Q: What does optB88-vdW give for the (010) surface of WNbO4 [Cmmm] (3.5 Å film)?
A: The E_vac − EF is 5.18 eV.

Task: estimate the GGA-PBE result for the (11-20) surface plane of Ti2CN [#166] (7.6 Å slab).
Answer: E_vac − EF 3.62 eV